crystal  symmetry  system  theory  remark  result
pristine monoclinic ZrO2(-111)  -  surface Zr atom (bonded to 6 O, and to N of the adsorbate; 1.1 Å below the adsorbate-free surface's top heavy atom) beside intact adsorbed aniline, 0.75 nm⁻² coverage  PBEsol ΔSCF on r2SCAN+rVV10 geometries  its lab check passed, but had no case like this; less sure for a transition metal in a compound  Zr 3d5/2 relative binding energy (substrate line set to zero) 0.07 eV
neutral Ne atom interacting with a neutral Ru atom in vacuum  -  most stable electronic state found, E = 0 for the dissociated atoms  scalar-relativistic r2SCAN  not checked against measurements  E_int at R = 1.1 Å 44.66 eV; E_int at R = 1.2 Å 28.89 eV; E_int at R = 1.3 Å 18.77 eV; E_int at R = 1.4 Å 12.32 eV; E_int at R = 1.5 Å 8.023 eV; E_int at R = 1.6 Å 5.359 eV
monoclinic ScAl7N8  #8  substitutional Be impurity at the Sc site, alloy with ordered site occupancies  DD-RSH-CAM  -  distance between Be and its nearest neighbor N in the +1 charge state 1.68 Å; off-center displacement of Be (charge state +1) 0.50 Å; distance between Be and its nearest neighbor N in the 0 charge state 1.71 Å; off-center displacement of Be (charge state 0) 0.38 Å; distance between Be and its nearest neighbor N in the -1 charge state 1.82 Å; off-center displacement of Be (charge state -1) 0.06 Å
parallel bilayer of WSi2N4 on MoSi2N4 midway between AbBcBbA BcCaCcB and AbBcBbA CaAbAaC stacking  -  site letters run upward, cations lowercase and anions uppercase, layers constrained to equal in-plane lattice constants  DFT (LDA)  not checked against measurements  energy relative to AbBcBbA BcCaCcB stacking 9.83 meV per unit cell; interlayer separation measured between the facing planes of atoms 3.106 Å; potential step ΔV (upper minus lower vacuum) 1.0 mV